Crystal	Space group	Case	Functional	Remark	Result
α-quartz silica	-	B_Si defect, charge +1, spin 1, about C2 symmetry, nucleus: O with 2 Si at 1.59 to 1.63 Å, 2.61 Å from the atom with the most spin, mean of 2 alike	DFT-HSE06	a lower, rearranged state exists; HSE06, which gave the structure, may spread the hole too far	isotropic ¹⁷O hyperfine coupling a -2.37 MHz; axial ¹⁷O hyperfine coupling b (A∥ = a + 2b) -4.59 MHz; quadrupole coupling eQVzz/h of ¹⁷O -5.50 MHz; field-gradient asymmetry η 0.34; net spin on the atom (in its Voronoi cell) 0.049 electrons; net s spin on the atom (in its PAW sphere) 0.001 electrons
gas-phase electron-impact dissociative ionization IrCl + e⁻ → Cl⁺ + Ir + 2e⁻	-	-	PBE0-D3(BJ)//ωB97X-D3(BJ)	not checked against measurements	thermochemical threshold energy at 0 K 16.46 eV
polar orthorhombic (Pca21) HfO2 with Si on 9.38% of the cation sites	-	zero stress, single Hf29Si3O64 SQS, homogeneous polarization switching via the tetragonal phase	HSE06 on r²SCAN+rVV10 geometries	not checked against measurements; the polar phase is strongly distorted; the tetragonal structure is distorted; the reversed state isn't stable	barrier to reach the tetragonal phase 2.3 meV per formula unit
Cl on O's site in amorphous In-Ga-Zn oxide (In:Ga:Zn = 1:2:1)	-	at an O site originally bonded to Ga at 1.84 Å, Ga at 1.93 Å, In at 2.10 Å, Zn at 2.30 Å, Fermi level at the conduction band minimum, against ½Cl2 and ½O2	DD-PBE0	a learned potential made the glass; not checked against measurements; one site in one model; the ion has left its site, so it's more like an interstitial near a neutral vacancy; includes a lasting rearrangement of the glass	formation energy (charge -1) 2.77 eV
monoclinic zirconia	-	N_O defect, Wyckoff 4e, first shell of 3 Zr + 1 O, mean neighbour distance 2.21 Å, atoms exchanged with the pure elements	DFT-HSE06	not checked against measurements	formation energy with Fermi level at valence band top (charge 0) 5.57 eV; formation energy with Fermi level at valence band top (charge -1) 7.63 eV
clean TiN(100)	-	surface N atom (bonded to 5 Ti, and to Hf of the adsorbate; 0.1 Å above the adsorbate-free surface's top heavy atom) beside the adsorbed product of the step HfCl4 → HfCl3* + Cl*, adsorbed at an areal density of 0.86/nm²	r²SCAN+rVV10	the program warned about the relaxation's electronic state; the product may have lower forms	shortest bond length N-Ti 2.10 Å; longest bond length N-Ti 2.24 Å; bond length N-Hf (to the adsorbate) 2.02 Å
dissociation of adsorbed TiHF3 into TiF3* and H* on Al-terminated Al3Ti(110)	-	-	harmonic transition-state theory on r²SCAN+rVV10//rev-vdW-DF2	the same calculation in rev-vdW-DF2 missed its lab check on barriers; may include the slab's own magnetism	log10 of the backward rate constant in s⁻¹ (300 °C, per site at unit coverages) 9.1
beta-gallium oxide	-	Sr_Ga defect, 4i Wyckoff site, 6 O neighbours, mean distance 2.00 Å, most favourable growth conditions, Δμ_Sr = -5.75 eV and Δμ_Ga = -3.57 eV relative to the elemental phases	r²SCAN with HSE06 band edges + a polaron self-interaction correction	not converged with the cell's size; not checked against measurements	formation energy with Fermi level at valence band top (charge 0) 4.00 eV
a-In–Ga–Zn–O with cation ratio In:Ga:Zn = 4:2:3	-	O atom (bonded to 4 In; 2.43 Å from the defect) at an O vacancy holding one H (charge -1; as H on metal; the missing O was bonded to 3 In; nearest metals In at 1.4 Å, In at 2.1 Å, In at 2.3 Å, Zn at 2.9 Å and Zn at 3.3 Å)	DFT-r2SCAN	not checked against measurements; a learned potential made the glass; it may ionize in a larger cell; metals trap two of the electrons, and in HSE06 such forms are almost never as stable as charge +1; without the cell's charged background, about 0.2 eV higher per unit of positive charge; with the core hole its sign may differ	initial-state O 1s binding-energy shift (relative to its element's mean in the defect-free film) 0.24 eV; initial-state O 1s binding-energy shift (relative to the same atom without the defect) -0.11 eV
wurtzite AlN with Mg on 16.7% of the cation sites and Zr on 16.7% of the cation sites	-	(0001) film at +3% biaxial strain, one quasi-random Al32Mg8Zr8N48 cell, single domain	DFT-PBEsol	not checked against measurements	elastic constant C11 263 GPa; elastic constant C12 119 GPa; elastic constant C13 120 GPa; elastic constant C33 134 GPa; elastic constant C44 109 GPa
a-In–Ga–Zn–O with cation ratio In:Ga:Zn = 2:2:1	-	Ga atom (bonded to 5 O at 1.85 to 2.07 Å), melt-quench model no. 3, without defects	HSE06 on r²SCAN geometries	such values missed their lab check; a learned potential made the glass	quadrupole coupling C_Q of ⁷¹Ga -15.7 MHz
beta-silicon nitride	-	P_N defect, charge -1, spin 1/2, on the N site with 3 Si at a mean 1.74 Å, about C1 symmetry, nucleus: N with 3 Si at 1.70 to 1.76 Å, 1.76 Å from the atom with the most spin	DFT-HSE06	this charge is never the stable one	principal ¹⁴N hyperfine value (smallest in size) 46.7 MHz; principal ¹⁴N hyperfine value (middle in size) 46.9 MHz; principal ¹⁴N hyperfine value (largest in size) 51.7 MHz; core-polarization part of the isotropic ¹⁴N hyperfine coupling -0.42 MHz
clean NiAl(110)	-	etch step SF6(g) → 2 F (each on 1 Al) + SF4 (on 1 Ni), where the SF4 is held only through its F, with no bond from its S to the surface (SF6 breaking its S-F bond), cell area 0.92 nm²	RPBE//r²SCAN+rVV10	not checked against measurements	adsorption energy before reaction (negative if bound) 0.09 eV; reaction energy (from the separated reactants to the product) -2.91 eV
near-interface H interstitial at Al2O3 on GaN(0001)	-	1.3 Å into the GaN from interface 1, the Ga face, (0001), of GaN against Al2O3, bonded to 1 N at charge +1, bonded to 1 Ga at charge -1, Fermi level at the VBM of GaN, against H2 molecules	DFT-r2SCAN	one site in one model; not checked against measurements	formation energy (charge +1) -0.30 eV
decomposition of surface-bound BH3 to surface-bound BH2 and H on Mo(110) with 7.1 coadsorbed F atoms per nm²	-	A = 1.12 nm²	harmonic transition-state theory on r²SCAN+rVV10//rev-vdW-DF2	the same calculation in rev-vdW-DF2 missed its lab check on clean surfaces' barriers; the layer rearranges into a higher form than its reference, and a lower one may exist; any barrier to entering the layer is left out	log10 of the reaction probability per collision from the gas (300 °C, if the layer doesn't block it) 0.0
cobalt aluminide	Pm-3m	free-standing 0.8 nm thick (110) film, thickness: 4 atomic layers, top-side adsorbate: ordered O at 8.9 atoms/nm², temperature: 300 K, transport direction: [001]	r²SCAN on rescaled PBEsol geometries	not checked against measurements	ballistic conductance per width 10.3 G₀/nm; ballistic conductance per cross-sectional area 0.996 ×10¹⁵ S/m²; ratio to the bulk's ballistic conductance per area 2.39; ratio to the bulk's conductivity (at the same constant relaxation time) 1.73; ratio to the clean film's ballistic conductance (along the same crystal direction) 1.13
anatase TiO2	I41/amd	interstitial Cu	DD-RSH-CAM	a further charge may be stable; a lower state may be missing; this method missed its lab check	highest stable charge 3 e; lowest stable charge 0.00 e
polar Pca2₁ phase of ZrO2 with 6.25 cat.% Ga and 6.25 cat.% Nb	-	zero external stress, one special quasi-random Zr28Ga2Nb2O64 cell, domain-wall-free switching with interchange of the spacer and polar layers	DFT-r2SCAN	not checked against measurements	energy of the reversed state relative to the start, with the dopants left in place 8.2 meV per formula unit; spontaneous polarization (half the charge switched along c) 44.8 μC/cm²
H out-diffusion at the Al(111) surface	-	2.0 hydrogen atoms per square nanometer, reaching the best surface site from the best buried site no deeper than 2.15 Å	rev-vdW-DF2	-	overall barrier (without zero-point energy) 0.15 eV; zero-point correction to the barrier -0.06 eV; rate prefactor (300 °C) 1.2e+13 s⁻¹
wurtzite ZnO	P63mc	In on Zn's site next to a vacancy of Zn, charge 0, spin 1/2, about C1 symmetry, nucleus: Zn with 4 O at 1.96 to 1.98 Å, 4.8 Å from the atom with the most spin	DD-PBE0 on HSE06 geometries	the isotropic part lacks core polarization	isotropic ⁶⁷Zn hyperfine coupling a -1.68 MHz; axial ⁶⁷Zn hyperfine coupling b (A∥ = a + 2b) 0.33 MHz
bare ruthenium(0001)	-	reaction HfCp(NMe2)3 → C11H22HfN3* + H* (by C-H scission; HfCp(NMe2)3 = (cyclopentadienyl)tris(dimethylamido)hafnium) at a full inhibitor layer of CF3COOH (bound by CF3COOH → C2O2F3* + ½ H2; 6.3 per nm²), less one molecule per cell,, cell footprint 1.57 nm², gas pressure set to 10 Pa	transition-state theory on rev-vdW-DF2//r²SCAN+rVV10	not checked against measurements; the adsorbed precursor is ionized, so this holds only at about one per cell; with estimated vibrations	Arrhenius activation energy of the reaction from the adsorbed state (250 °C) 1.68 eV; log10 of the rate constant of the reaction from the adsorbed state in s⁻¹ (250 °C) -7.9
a-InZnO (In:Zn = 2:1)	-	In atom (bonded to 5 O; 3.00 Å from the defect) at an O vacancy (charge 0; the missing O was bonded to 3 In and 1 Zn; nearest metals In at 1.7 Å, Zn at 1.8 Å, In at 2.2 Å, In at 3.0 Å and In at 3.3 Å)	DFT-r2SCAN	such values missed their lab check, which had only other elements; a learned potential made the glass; it may ionize in a larger cell	quadrupole coupling C_Q of ¹¹⁵In -334 MHz; field-gradient asymmetry η 0.84
the gas-phase dissociative ionization e⁻ + EtPO3H2 → CH3CH2P(O)OH + OH⁺ + 2 e⁻	-	parent molecule: ethylphosphonic acid	PBE0-D3(BJ)//ωB97X-D3(BJ)	not checked against measurements	thermochemical threshold energy at 0 K 17.88 eV
LiF	Fm-3m	(100) surface, 16.0 Å slab, relaxed in the 1×1 cell, cut between atomic planes 1.99 Å apart, with Li and F outermost on both sides, for the F atom 2.02 Å below the outermost atom	DFT-r2SCAN	-	outward displacement from the bulk site 0.00 Å; lateral displacement from the bulk site 0.00 Å; Bader charge -0.91 e; shortest F-Li distance 1.957 Å